r²SCAN+U gives rhombohedral Nb6V3O11 (R-3m) a rigidity modulus of 101 GPa and an elastic modulus (E) of 254 GPa.